Task: estimate the rev-vdW-DF2 result for single-layer CdCl2 stacked on single-layer GaSe in the parallel AbbA BcA arrangement (stacking sequence read from the bottom up, capital letters denote anions, lattice-matched by strain) (remark: not checked against measurements).
Answer: VBM relative to the vacuum level above -5.933 eV and conduction-band minimum (CBM) measured from the upper-surface vacuum level -4.372 eV

Q: What does rev-vdW-DF2 with spin-orbit coupling give for a bilayer of GaSe-type Ga2SSe (S-Ga-Ga-Se from the bottom) on ZrS2 in AbC BaaB stacking (stacking sequence read from the bottom up, capital letters denote anions, lattice-matched by strain) (remark: not checked against measurements)?
A: The VBM relative to the vacuum level above (at 0.14 of the way from Γ to K) is -5.967 eV, the projected weight of the highest-energy valence band state on layer 1 from the bottom is 13 %, the projected weight of the highest-energy valence band state on layer 2 from the bottom is 87 %, the M-valley conduction band edge Ec relative to the vacuum level on the upper side is -5.242 eV, the fraction of the CBM state localized on layer 1 from the bottom is 99 % and the fraction of the CBM state localized on layer 2 from the bottom is 1 %.

Q: What does HSE06 on r2SCAN+rVV10 geometries give for a parallel-stacked CdCl2 (top)/SnSe2 (bottom) bilayer in the AbC AbC configuration (stacking sequence read from the bottom up, capital letters denote anions, lattice-matched by strain) (remark: not checked against measurements)?
A: The valence band edge relative to the vacuum level above the top surface (at 0.25 of the distance from Γ to M) is -6.473 eV, the projected weight of the highest-energy valence band state on layer 1 from the bottom is 100 %, the projected weight of the highest-energy valence band state on layer 2 from the bottom is 0.00 %, the M-valley conduction band edge Ec relative to the vacuum level on the upper side is -4.987 eV, the fraction of the CBM state localized on layer 1 from the bottom is 99 % and the fraction of the CBM state localized on layer 2 from the bottom is 1 %.

Q: What does DFT (LDA) give for an antiparallel bilayer of WGe2N4 in AbBcBbA CbBaBbC stacking (stacking listed bottom to top, anions in uppercase) (remark: not checked against measurements)?
A: The VBM relative to the vacuum level above is -5.424 eV and the conduction-band minimum (CBM) measured from the upper-surface vacuum level is -4.214 eV.